| Crystal | Space group | System | Theory | IP [eV] |
|---|---|---|---|---|
| GeO4Si(100) surface | Cmmm | thickness t = 15.3 Å | TPSS | 8.01 |